Simulation summary

Task: estimate the r2SCAN+rVV10 result for Al1 La1 S3 in Pnma, No. 62.
Answer: volumetric mass density 4.39 g cm⁻³, formation energy with respect to competing phases 26 meV/atom and cohesive energy (E_coh) 5.35 eV/atom

Q: What does r²SCAN give for PrGaO3 in Pnma?
A: The atomic volume is 11.7 Å^3/atom.